{"compound": "MnCu₆Al intermetallic", "space_group": "#187", "method": "r2SCAN meta-GGA", "resistivity times mean free path along worst axis [×10⁻¹⁶ Ω m²]": 18.8}
{"compound": "calcium aluminum silicide (Ca₂Al₃Si₄)", "space_group": "#36", "method": "r2SCAN meta-GGA", "resistivity times mean free path along worst axis [×10⁻¹⁶ Ω m²]": 39.6}
{"compound": "Sc5Bi", "space_group": "Cmmm", "method": "r2SCAN meta-GGA", "resistivity times mean free path along worst axis [×10⁻¹⁶ Ω m²]": 27.5, "spin polarisation of current [%]": -5}
{"compound": "rhodium vanadium silicide (Rh₂VSi)", "space_group": "#63", "method": "r2SCAN meta-GGA", "resistivity times mean free path along worst axis [×10⁻¹⁶ Ω m²]": 37.4}
{"compound": "IrVTe4", "space_group": "Cm", "method": "r2SCAN+rVV10", "resistivity times mean free path along worst axis [×10⁻¹⁶ Ω m²]": 99.7}
{"compound": "Y₅InAl₂ intermetallic", "space_group": "#140", "method": "r2SCAN meta-GGA", "resistivity times mean free path along worst axis [×10⁻¹⁶ Ω m²]": 75.0, "spin polarisation of current [%]": 15}
{"compound": "Ba₂Ga₃Sn intermetallic", "space_group": "#69", "method": "r2SCAN meta-GGA", "resistivity times mean free path along worst axis [×10⁻¹⁶ Ω m²]": 113}
{"compound": "lanthanum zinc germanide (La₂Zn₇Ge)", "space_group": "#115", "method": "r2SCAN meta-GGA", "resistivity times mean free path along worst axis [×10⁻¹⁶ Ω m²]": 27.3}
{"compound": "Ca2RuO4", "space_group": "I4/mmm", "method": "r2SCAN meta-GGA", "resistivity times mean free path along worst axis [×10⁻¹⁶ Ω m²]": 206, "spin polarisation of current [%]": -100}
{"compound": "Y₂CoRhZn intermetallic", "space_group": "#44", "method": "r2SCAN meta-GGA", "resistivity times mean free path along worst axis [×10⁻¹⁶ Ω m²]": 30.4}
{"compound": "La2Ag5Zn5", "space_group": "Pmmm", "method": "r2SCAN meta-GGA", "resistivity times mean free path along worst axis [×10⁻¹⁶ Ω m²]": 23.5}
{"compound": "Zr₂Au₂In intermetallic", "space_group": "#127", "method": "r2SCAN meta-GGA", "resistivity times mean free path along worst axis [×10⁻¹⁶ Ω m²]": 28.9}
{"compound": "In₄GaSn₂ intermetallic", "space_group": "#166", "method": "r2SCAN meta-GGA", "resistivity times mean free path along worst axis [×10⁻¹⁶ Ω m²]": 12.9}
{"compound": "Er₅Pd₂In₄ intermetallic", "space_group": "#55", "method": "r2SCAN meta-GGA", "resistivity times mean free path along worst axis [×10⁻¹⁶ Ω m²]": 46.1}
{"compound": "barium copper tin selenide (BaCuSn₂Se₄)", "space_group": "#63", "method": "r2SCAN+rVV10", "resistivity times mean free path along worst axis [×10⁻¹⁶ Ω m²]": 60.0}
{"compound": "magnesium platinum germanide (Mg₅Pt₆Ge)", "space_group": "#65", "method": "r2SCAN meta-GGA", "resistivity times mean free path along worst axis [×10⁻¹⁶ Ω m²]": 22.4}
{"compound": "La₄SnAsS₂", "space_group": "#10", "method": "r2SCAN+rVV10", "resistivity times mean free path along worst axis [×10⁻¹⁶ Ω m²]": 30.7}
{"compound": "platinum gold boride (Pt₈AuB₅)", "space_group": "#12", "method": "r2SCAN meta-GGA", "resistivity times mean free path along worst axis [×10⁻¹⁶ Ω m²]": 25.3}
{"compound": "calcium platinum germanide (CaPt₃Ge)", "space_group": "#99", "method": "r2SCAN meta-GGA", "resistivity times mean free path along worst axis [×10⁻¹⁶ Ω m²]": 23.3}
{"compound": "EuV(PO4)2", "space_group": "C2/m", "method": "r2SCAN+U", "resistivity times mean free path along worst axis [×10⁻¹⁶ Ω m²]": 187, "spin polarisation of current [%]": 100}
{"compound": "Ag5Bi2O6", "space_group": "P-31m", "method": "r2SCAN meta-GGA", "resistivity times mean free path along worst axis [×10⁻¹⁶ Ω m²]": 53.2, "spin polarisation of current [%]": -21}
{"compound": "ScCrPt₆ intermetallic", "space_group": "#123", "method": "r2SCAN meta-GGA", "resistivity times mean free path along worst axis [×10⁻¹⁶ Ω m²]": 20.3}
{"compound": "MgIrIn intermetallic", "space_group": "#70", "method": "r2SCAN meta-GGA", "resistivity times mean free path along worst axis [×10⁻¹⁶ Ω m²]": 41.2}
{"compound": "Rh₆PdPt₂ intermetallic", "space_group": "#136", "method": "r2SCAN meta-GGA", "resistivity times mean free path along worst axis [×10⁻¹⁶ Ω m²]": 5.39, "spin polarisation of current [%]": -1}